First-principles data

Ni3Si on Si(110), with segregated In / r2SCAN / interface energy E_int: 0.65 J m⁻²
RhO2 on F-terminated diamond(111) / r2SCAN / interface energy E_int: -4.03 J m⁻²
PdCu3 deposited on α-Ga2O3(11-20) / r2SCAN / interface energy E_int: 2.11 J m⁻²
Ni3Sn4 deposited on c-BN(110) / r2SCAN / interface energy E_int: 3.66 J m⁻²
Ti2Cu3 deposited on InGaP2(110) / r2SCAN / interface energy E_int: -0.62 J m⁻²
Mg deposited on AlP(001) / r2SCAN / interface energy E_int: 0.17 J m⁻²
Sc5Si3 on ZnSe(110) / r2SCAN / interface energy E_int: -1.12 J m⁻²
W on InAlAs2(110) / r2SCAN / interface energy E_int: 2.01 J m⁻²
ScNi2Ga deposited on CdTe(001) / r2SCAN / interface energy E_int: 0.05 J m⁻²
LaPt2 deposited on AlN(0001) / r2SCAN / interface energy E_int: 1.58 J m⁻²
RuO2 deposited on BP(110) / r2SCAN / interface energy E_int: -2.66 J m⁻²
AuAl2 deposited on Si(110) / r2SCAN / interface energy E_int: 1.18 J m⁻²
RhSi deposited on Si(001), with F segregated at the interface / r2SCAN / interface energy E_int: 0.51 J m⁻²
Ti3Pt5 deposited on Si(111) / r2SCAN / interface energy E_int: 0.18 J m⁻²
La5Si3 on Ge(111) / r2SCAN / interface energy E_int: -0.64 J m⁻²
HfSi deposited on CdSe(0001) / r2SCAN / interface energy E_int: 0.06 J m⁻²